Formula & Space group & Functional & Result \\
\hline
RbAg$_3$Cd(CN)$_6$ & #149 & r2SCAN meta-GGA & refractive index for light polarized perpendicular to the c axis 1.656; n$_c$ 1.707 \\
Ga$_2$GeO$_4$ & #40 & r2SCAN meta-GGA & refractive index for polarisation parallel to the a-axis 1.888; n$_b$ 1.834; n$_c$ 1.931 \\
Ca$_2$AgBiS$_4$ & #42 & r2SCAN meta-GGA & refractive index for polarisation parallel to the a-axis 3.171; n$_b$ 2.853; n$_c$ 3.035 \\